Rb2CuAuC4 (space group P4/mmm), 1 + 1 superlattice
functional: r2SCAN
remark: doubtful
hole mass (harmonic mean over directions): 0.859 m_e

CdHgZn4Se2Te4 (space group C222), 1 + 1 superlattice
functional: HSE06
hole mass (harmonic mean over directions): 0.320 m_e

Ba2CuAs (space group Fm-3m)
functional: r2SCAN
hole mass (harmonic mean over directions): 0.312 m_e

ordered Cs0.5Rb0.5BrCl2 (space group R-3m), 2/2 superlattice
functional: PBEsol
hole mass (harmonic mean over directions): 1.913 m_e

ordered GeS0.25Se0.75 (space group Pm)
functional: r²SCAN+rVV10
hole mass (harmonic mean over directions): 1.173 m_e

ordered MgS0.5Se0.25Te0.25 (space group P-4m2)
functional: PBEsol
hole mass (harmonic mean over directions): 0.637 m_e

Ga2Bi2SeS (space group P2/m), 2 + 2 superlattice
functional: r²SCAN+D3(BJ)
hole mass (harmonic mean over directions): 0.210 m_e

CsBaSb (space group P6_3/mmc)
functional: LMBJ
hole mass (harmonic mean over directions): 0.221 m_e

CaMgNbN3 (space group C2)
functional: r2SCAN
hole mass (harmonic mean over directions): 0.617 m_e

SnPbO2 (space group Pm), 1/1 superlattice
functional: LDA
hole mass (harmonic mean over directions): 1.151 m_e

Ba2H2O2BrCl (space group P3m1), 1 + 1 superlattice
functional: HSE06
hole mass (harmonic mean over directions): 1.954 m_e

YTaIr2Sb2 (space group Pmn2_1)
functional: HLE17
remark: doubtful: the result may have an error that comes from the set-up or the analysis
hole mass (harmonic mean over directions): 0.474 m_e